Calculated properties

[r²SCAN] Zr₃TiO₈ [#121], (110)-oriented surface: surface formation energy = 1.58 J/m^2